Calculated properties

## the gas-phase ligand exchange Rh(acac)3 + BH3 → RhH(acac)2 + BH2OC(CH3)(CHC(CH3)(O)), acac: acetylacetonate
r²SCAN-D4//ωB97X-D3(BJ) results
remark: not checked against measurements
H(TS) − ΣH(isolated starting reactants) at 298 K for step 1 of 2 on the singlet path: -1.1 kJ/mol

## the gas-phase ligand exchange Ta((CH3)3CN)(N(CH3)2)3 + AlH3 → TaH((CH3)3CN)(N(CH3)2)2 + AlH2(N(CH3)2)
r²SCAN-D4//ωB97X-D3(BJ) results
remark: not checked against measurements
H(TS) − ΣH(isolated starting reactants) at 298 K for step 2 of 2 on the singlet path: -120.7 kJ/mol

## gas-phase reaction TaCl5 + N2H4 → Ta(NH2NH)Cl4 + HCl
ωB97M-V//ωB97X-D3(BJ) results
remark: this method missed its lab check on activation energies
H(TS) − ΣH(isolated starting reactants) at 298 K for step 2 of 2 on the singlet path: -28.9 kJ/mol

## the gas-phase ligand exchange Mo(N(CH3)2)4 + BH3 → MoH(N(CH3)2)3 + BH2N(CH3)2
PW6B95-D3(BJ)//ωB97X-D3(BJ) results
remark: not checked against measurements
enthalpy of the transition state at 298 K relative to the separated reactants for step 2 of 2 on the triplet pathway: -99.8 kJ/mol

## vapor-phase ligand metathesis of Rh(CH2CHCH2)(CO)2 with BH3 giving RhH(CO)2 and BH2CH2CHCH2
CCSD(T)//ωB97X-D3(BJ) results
remark: not checked against measurements; its basis overbinds saddles with such heavy atoms, so the barrier is probably too low
H(TS) − ΣH(isolated starting reactants) at 298 K for step 1 of 2 on the singlet path: -17.1 kJ/mol

## gas-phase ligand exchange Ni(acac)2 + BH3 → NiH(acac) + BH2OC(CH3)(CHC(CH3)(O)), acac: acetylacetonate
PBE0-D3(BJ)//ωB97X-D3(BJ) results
remark: not checked against measurements; a ground state's spin is unsure
enthalpy of the transition state at 298 K relative to the separated reactants for step 2 of 2 on the triplet pathway: 24.4 kJ/mol

## MoOF4 + BH3 → MoH(BH2O)F4 (addition, gas phase)
ωB97M-V//ωB97X-D3(BJ) results
remark: not checked against measurements
H(TS) − ΣH(isolated starting reactants) at 298 K for step 2 of 2 on the singlet path: 25.8 kJ/mol

## gas-phase reaction SiCl(CH3)3 + Si(OCH3)(OSiH3)3 → Si(CH3)3(OSi(OSiH3)3) + CH3Cl, second reactant: a molecular model of a methoxy group; surface modeled: silica
r²SCAN-D4//ωB97X-D3(BJ) results
remark: not checked against measurements; one step's saddle wasn't found in DFT
H(TS) − ΣH(isolated starting reactants) at 298 K for step 2 of 2 on the singlet path: 211.0 kJ/mol

## gas-phase oxidative addition Ir(EtCp) + CH4 → IrH(EtCp)(CH3)
r²SCAN-D4//ωB97X-D3(BJ) results
remark: the same calculation in ωB97M-V missed its lab check on activation energies; strong spin-orbit coupling is left out
H(TS) − ΣH(isolated starting reactants) at 298 K for step 2 of 2 on the singlet path: -55.3 kJ/mol

## MoO2I2 + HCHO → Mo(HCOO)(OH)I2 (addition, gas phase)
ωB97M-V//ωB97X-D3(BJ) results
remark: not checked against measurements
H(TS) − ΣH(isolated starting reactants) at 298 K for step 2 of 2 on the singlet path: 215.1 kJ/mol

## the gas-phase oxygen transfer Co(CO)3 + N2O → CoO(CO)3 + N2
CCSD(T)//ωB97X-D3(BJ) results
remark: the same calculation in ωB97M-V missed its lab check on activation energies; spin-contaminated; a large T1 diagnostic; its basis overbinds saddles with such heavy atoms, so the barrier is probably too low
transition-state enthalpy at 298 K (relative to the separated reactants, doublet path, step 2 of 2): 37.2 kJ/mol

## the gas-phase addition MoO2Cl2 + BCl3 → MoO(BCl2O)Cl3
PW6B95-D3(BJ)//ωB97X-D3(BJ) results
remark: not checked against measurements; part of the path wasn't followed, so the barrier may be higher
enthalpy barrier at 298 K for the singlet channel relative to the free reactants: -2.1 kJ/mol

## gas-phase ligand exchange Ir(MeCp)(cod) + AlH3 → IrH(cod) + AlH2(MeCp), cod: 1,5-cyclooctadiene
PBE0-D3(BJ)//ωB97X-D3(BJ) results
remark: not checked against measurements; one step's saddle wasn't found in DFT
H(TS) − ΣH(isolated starting reactants) at 298 K for step 1 of 2 on the singlet path: 16.6 kJ/mol

## gas-phase silylation Rh(C2H4)2(acac) + SiH4 → Rh(C2H4)2(SiH3) + Hacac, Hacac: acetylacetone (enol), acac: acetylacetonate
PBE0-D3(BJ)//ωB97X-D3(BJ) results
remark: not checked against measurements
H(TS) − ΣH(isolated starting reactants) at 298 K for step 2 of 2 on the singlet path: 91.0 kJ/mol

## gas-phase silylation Pt(CH3)2(cod) + Si2H6 → Pt(SiH3)(CH3)(cod) + SiH3CH3, cod: 1,5-cyclooctadiene
PW6B95-D3(BJ)//ωB97X-D3(BJ) results
remark: not checked against measurements; a run didn't converge
H(TS) − ΣH(isolated starting reactants) at 298 K for step 1 of 2 on the singlet path: 61.4 kJ/mol

## gas-phase abstraction reaction of MoO2I2 with CH3 to give MoO2I and CH3I
CCSD(T)//ωB97X-D3(BJ) results
remark: the same calculation in ωB97M-V missed its lab check on activation energies; the saddle lies below the separated products; part of the path wasn't followed, so the barrier may be higher; its basis overbinds saddles with such heavy atoms, so the barrier is probably too low
transition-state enthalpy at 298 K (relative to the separated reactants, doublet path): 25.5 kJ/mol

## vapor-phase ligand metathesis of BBr3 with AlCl3 giving BBr2Cl and AlBrCl2
ωB97M-V//ωB97X-D3(BJ) results
remark: not checked against measurements
H(TS) − ΣH(isolated starting reactants) at 298 K for step 1 of 2 on the singlet path: -25.1 kJ/mol

## O-atom transfer WOF4(g) + CO(g) → WF4(g) + CO2(g)
ωB97M-V//ωB97X-D3(BJ) results
remark: this method missed its lab check on activation energies; part of the path wasn't followed, so the barrier may be higher; a far lower saddle may exist
enthalpy barrier at 298 K for the singlet channel relative to the free reactants: 174.0 kJ/mol

## gas-phase ligand exchange Pt(acac)2 + Si2H6 → PtH(acac) + CH3C(O)CHC(CH3)OSiH2SiH3, acac: acetylacetonate
PW6B95-D3(BJ)//ωB97X-D3(BJ) results
remark: not checked against measurements; a run didn't converge
H(TS) − ΣH(isolated starting reactants) at 298 K for step 2 of 2 on the singlet path: 44.4 kJ/mol

## the gas-phase addition MoOF4 + BCl3 → Mo(BCl2O)ClF4
PW6B95-D3(BJ)//ωB97X-D3(BJ) results
remark: not checked against measurements
H(TS) − ΣH(isolated starting reactants) at 298 K for step 2 of 2 on the singlet path: 35.4 kJ/mol

## gas-phase silylation IrCp(CO)2 + SiH4 → Ir(SiH3)(CO)2 + CpH
PW6B95-D3(BJ)//ωB97X-D3(BJ) results
remark: not checked against measurements; a lower saddle may exist
H(TS) − ΣH(isolated starting reactants) at 298 K for step 1 of 2 on the singlet path: 119.2 kJ/mol

## gas-phase ligand exchange Cu(iPr-amd) + Al(CH3)2Cl → CuCl + Al(iPr-amd)(CH3)2, iPr-amd: N,N'-diisopropylacetamidinate
ωB97M-V//ωB97X-D3(BJ) results
remark: not checked against measurements
H(TS) − ΣH(isolated starting reactants) at 298 K for step 2 of 2 on the singlet path: -207.9 kJ/mol

## gas-phase reaction Si(OCH3)3(CH2CH2CH3) + cyclo[OSiH2OSiH2OSiH2] → Si(OCH3)2(CH2CH2CH3)(OSiH2OSiH2OSiH2OCH3), second reactant: a molecular model of a siloxane ring of three Si; surface modeled: silica
PW6B95-D3(BJ)//ωB97X-D3(BJ) results
remark: not checked against measurements; a lower saddle may exist
H(TS) − ΣH(isolated starting reactants) at 298 K for step 2 of 2 on the singlet path: 25.3 kJ/mol

## gas-phase ligand exchange Ir(acac)(CO)2 + Al(CH3)2Cl → IrCl(CO)2 + Al(acac)(CH3)2, acac: acetylacetonate
PBE0-D3(BJ)//ωB97X-D3(BJ) results
remark: not checked against measurements
H(TS) − ΣH(isolated starting reactants) at 298 K for step 1 of 2 on the singlet path: -44.6 kJ/mol

## vapor-phase ligand metathesis of TiF4 with BCl3 giving TiClF3 and BCl2F
ωB97M-V//ωB97X-D3(BJ) results
remark: not checked against measurements; part of the path wasn't followed, so the barrier may be higher
enthalpy barrier at 298 K for the singlet channel relative to the free reactants: 13.6 kJ/mol

## vapor-phase ligand metathesis of WF6 with BCl3 giving WClF5 and BCl2F
CCSD(T)//ωB97X-D3(BJ) results
remark: not checked against measurements; its basis overbinds saddles with such heavy atoms, so the barrier is probably too low
H(TS) − ΣH(isolated starting reactants) at 298 K for step 2 of 2 on the singlet path: 60.6 kJ/mol

## the gas-phase oxidative addition MoCp(CO)(NO) + CH4 → MoH(CH3)Cp(CO)(NO)
PBE0-D3(BJ)//ωB97X-D3(BJ) (ωB97X-V for some structures) results
remark: the same calculation in ωB97M-V missed its lab check on activation energies
H(TS) − ΣH(isolated starting reactants) at 298 K for step 2 of 2 on the singlet path: -13.5 kJ/mol